Calculated properties

1. orthorhombic Ta3CN2(010) surface [Amm2, orthorhombic], 13.7 Å slab: PBE density of states N(E) averaged over approximately EF ± 0.2 eV 0.367 states/eV per atom
2. cubic GaN: SCAN calculated largest energy gap near the Fermi level 2.066 eV, calculated occupied-unoccupied gap 2.066 eV [measured: band gap = 3.3 eV (cubic)]
3. monoclinic Hf2ZrTiN4 (hafnium zirconium titanium nitride) [P2/m, monoclinic]: PBEsol B0 278 GPa
4. tetragonal Rb2CaH4 (rubidium calcium hydride) [I4/mmm, tetragonal], (001) face, 14.6 Å slab: WC (remark: doubtful: it includes the strain energy of another functional's geometry) E_surf 0.13 J m-2
5. rhombohedral Ti5CN4 [R-3m, rhombohedral]: PBE density of states N(E) averaged over approximately EF ± 0.4 eV 0.377 states/eV per atom
6. orthorhombic SnGeO4 [Pmn2_1, orthorhombic]: PBE (remark: doubtful: the gap is so narrow that the bands may be crossed or inverted) calculated band-gap energy 0.13 eV
7. sphalerite-type CdSe(110) surface, 12.9 Å slab: HSE06 calculated Eg^dir 2.103 eV [measured: bulk CdSe (sphalerite, F-43m): band gap = 1.7 eV (300 K, direct)]
8. cotunnite-type CaH2(010) surface [Pnma, orthorhombic], 8.8 Å slab: HSE06@PBE calculated Eg^dir 4.332 eV